binary-encounter-Bethe (BEB) theory on Hartree-Fock orbitals with an ωB97M-V threshold gives gaseous TaH3 (name: tantalum trihydride) (remark: not checked against measurements) a total electron impact ionisation cross-section at 8 eV of 0.00555 Å², a total electron impact ionisation cross-section at 10 eV of 0.272 Å², a total electron impact ionisation cross-section at 12 eV of 0.722 Å² and a total electron impact ionisation cross-section at 15 eV of 2.05 Å².

binary-encounter-Bethe (BEB) theory on G0W0 levels//ωB97X-D3(BJ) predicts that gaseous ZrOCl (name: chlorooxozirconium) (remark: not checked against measurements) has a total electron impact ionisation cross-section at 8 eV of 0.144 Å², a total electron impact ionisation cross-section at 10 eV of 0.509 Å², a total electron impact ionisation cross-section at 12 eV of 0.985 Å², a total electron impact ionisation cross-section at 15 eV of 2.72 Å², a total electron impact ionisation cross-section at 20 eV of 5.12 Å² and a total electron impact ionisation cross-section at 30 eV of 7.95 Å².

binary-encounter-Bethe (BEB) theory on Hartree-Fock orbitals with an ωB97M-V threshold predicts that gaseous Hf(OEt) (name: ethoxohafnium) (remark: not checked against measurements; its ionization threshold is unsure) has a total electron impact ionisation cross-section at 8 eV of 1.35 Å², a total electron impact ionisation cross-section at 10 eV of 2.87 Å², a total electron impact ionisation cross-section at 12 eV of 4.04 Å² and a total electron impact ionisation cross-section at 15 eV of 5.63 Å².

binary-encounter-Bethe (BEB) theory on G0W0 levels//ωB97X-D3(BJ) predicts that gaseous PbH (name: lead monohydride) (remark: not checked against measurements; too low, as an outer core shell is left out) has a total electron impact ionisation cross-section at 8 eV of 0.384 Å², a total electron impact ionisation cross-section at 10 eV of 1.12 Å², a total electron impact ionisation cross-section at 12 eV of 2.09 Å², a total electron impact ionisation cross-section at 15 eV of 3.20 Å², a total electron impact ionisation cross-section at 20 eV of 4.55 Å² and a total electron impact ionisation cross-section at 30 eV of 5.77 Å².

binary-encounter-Bethe (BEB) theory on G0W0 levels//ωB97X-D3(BJ) predicts that gaseous Cr(CO)4(NMe3) (name: tetracarbonyl(trimethylamine)chromium) (remark: not checked against measurements) has a total electron impact ionisation cross-section at 8 eV of 0.312 Å², a total electron impact ionisation cross-section at 10 eV of 1.09 Å², a total electron impact ionisation cross-section at 12 eV of 1.86 Å², a total electron impact ionisation cross-section at 15 eV of 3.41 Å², a total electron impact ionisation cross-section at 20 eV of 8.79 Å² and a total electron impact ionisation cross-section at 30 eV of 17.5 Å².

binary-encounter-Bethe (BEB) theory on Hartree-Fock orbitals with an ωB97M-V threshold predicts that gaseous Sc(NH2)(NEtMe)2 (name: amidobis(ethylmethylamido)scandium) (remark: not checked against measurements) has a total electron impact ionisation cross-section at 8 eV of 0.0854 Å², a total electron impact ionisation cross-section at 10 eV of 0.699 Å², a total electron impact ionisation cross-section at 12 eV of 1.71 Å², a total electron impact ionisation cross-section at 15 eV of 4.06 Å², a total electron impact ionisation cross-section at 20 eV of 9.76 Å² and a total electron impact ionisation cross-section at 30 eV of 18.2 Å².

binary-encounter-Bethe (BEB) theory on G0W0 levels//ωB97X-D3(BJ) predicts that gaseous Co(C2Me2)(CO)(NO) (name: (2-butyne)(carbonyl)(nitrosyl)cobalt) (remark: not checked against measurements; spin-contaminated) has a total electron impact ionisation cross-section at 8 eV of 0.00720 Å², a total electron impact ionisation cross-section at 10 eV of 0.498 Å², a total electron impact ionisation cross-section at 12 eV of 1.36 Å², a total electron impact ionisation cross-section at 15 eV of 2.68 Å², a total electron impact ionisation cross-section at 20 eV of 6.47 Å² and a total electron impact ionisation cross-section at 30 eV of 12.5 Å².

binary-encounter-Bethe (BEB) theory on G0W0 levels//ωB97X-D3(BJ) predicts that gaseous V(OH) (name: hydroxovanadium) (remark: not checked against measurements) has a total electron impact ionisation cross-section at 8 eV of 0.198 Å², a total electron impact ionisation cross-section at 10 eV of 0.788 Å², a total electron impact ionisation cross-section at 12 eV of 1.41 Å², a total electron impact ionisation cross-section at 15 eV of 2.44 Å², a total electron impact ionisation cross-section at 20 eV of 3.86 Å² and a total electron impact ionisation cross-section at 30 eV of 5.54 Å².

binary-encounter-Bethe (BEB) theory on G0W0 levels//ωB97X-D3(BJ) gives gaseous Sn(acac) (name: (acetylacetonato)tin) (remark: not checked against measurements) a total electron impact ionisation cross-section at 8 eV of 0.789 Å², a total electron impact ionisation cross-section at 10 eV of 1.55 Å², a total electron impact ionisation cross-section at 12 eV of 2.69 Å², a total electron impact ionisation cross-section at 15 eV of 4.65 Å², a total electron impact ionisation cross-section at 20 eV of 8.83 Å² and a total electron impact ionisation cross-section at 30 eV of 14.7 Å².

binary-encounter-Bethe (BEB) theory on Hartree-Fock orbitals with an ωB97M-V threshold gives gaseous IrCp(thf) (name: (cyclopentadienyl)(tetrahydrofuran)iridium) (remark: not checked against measurements; a ground state's spin is unsure) a total electron impact ionisation cross-section at 8 eV of 0.943 Å², a total electron impact ionisation cross-section at 10 eV of 2.36 Å² and a total electron impact ionisation cross-section at 12 eV of 4.14 Å².

binary-encounter-Bethe (BEB) theory on G0W0 levels//ωB97X-D3(BJ) gives gaseous Nb(OMe) (name: methoxoniobium) (remark: not checked against measurements) a total electron impact ionisation cross-section at 8 eV of 0.666 Å², a total electron impact ionisation cross-section at 10 eV of 1.87 Å², a total electron impact ionisation cross-section at 12 eV of 3.06 Å², a total electron impact ionisation cross-section at 15 eV of 4.67 Å², a total electron impact ionisation cross-section at 20 eV of 7.11 Å² and a total electron impact ionisation cross-section at 30 eV of 9.98 Å².

binary-encounter-Bethe (BEB) theory on Hartree-Fock orbitals with an ωB97M-V threshold gives gaseous Cu(acac)(thf) (name: (acetylacetonato)(tetrahydrofuran)copper) (remark: not checked against measurements; its ionization threshold is unsure) a total electron impact ionisation cross-section at 8 eV of 0.105 Å², a total electron impact ionisation cross-section at 10 eV of 0.650 Å², a total electron impact ionisation cross-section at 12 eV of 1.26 Å², a total electron impact ionisation cross-section at 15 eV of 2.96 Å², a total electron impact ionisation cross-section at 20 eV of 8.01 Å² and a total electron impact ionisation cross-section at 30 eV of 16.6 Å².

binary-encounter-Bethe (BEB) theory on Hartree-Fock orbitals with an ωB97M-V threshold predicts that gaseous LaEt2(OH) (name: diethyl(hydroxo)lanthanum) (remark: not checked against measurements) has a total electron impact ionisation cross-section at 8 eV of 0.218 Å², a total electron impact ionisation cross-section at 10 eV of 1.32 Å², a total electron impact ionisation cross-section at 12 eV of 2.30 Å², a total electron impact ionisation cross-section at 15 eV of 4.32 Å², a total electron impact ionisation cross-section at 20 eV of 8.37 Å² and a total electron impact ionisation cross-section at 30 eV of 13.9 Å².

binary-encounter-Bethe (BEB) theory on G0W0 levels//ωB97X-D3(BJ) gives gaseous Rh(CO)(N2) (name: carbonyl(dinitrogen)rhodium) (remark: not checked against measurements) a total electron impact ionisation cross-section at 8 eV of 0.0602 Å², a total electron impact ionisation cross-section at 10 eV of 0.684 Å², a total electron impact ionisation cross-section at 12 eV of 1.70 Å², a total electron impact ionisation cross-section at 15 eV of 3.02 Å², a total electron impact ionisation cross-section at 20 eV of 5.34 Å² and a total electron impact ionisation cross-section at 30 eV of 8.98 Å².

binary-encounter-Bethe (BEB) theory on G0W0 levels//ωB97X-D3(BJ) predicts that gaseous BMe(NH3) (name: ammine(methyl)boron) (remark: not checked against measurements) has a total electron impact ionisation cross-section at 8 eV of 0.821 Å², a total electron impact ionisation cross-section at 10 eV of 1.69 Å², a total electron impact ionisation cross-section at 12 eV of 2.37 Å², a total electron impact ionisation cross-section at 15 eV of 3.47 Å², a total electron impact ionisation cross-section at 20 eV of 5.33 Å² and a total electron impact ionisation cross-section at 30 eV of 7.97 Å².

binary-encounter-Bethe (BEB) theory on G0W0 levels//ωB97X-D3(BJ) predicts that gaseous Ga(C5Me5) (name: (pentamethylcyclopentadienyl)gallium) (remark: not checked against measurements) has a total electron impact ionisation cross-section at 8 eV of 0.0512 Å², a total electron impact ionisation cross-section at 10 eV of 1.38 Å², a total electron impact ionisation cross-section at 12 eV of 2.77 Å², a total electron impact ionisation cross-section at 15 eV of 5.88 Å², a total electron impact ionisation cross-section at 20 eV of 12.7 Å² and a total electron impact ionisation cross-section at 30 eV of 22.1 Å².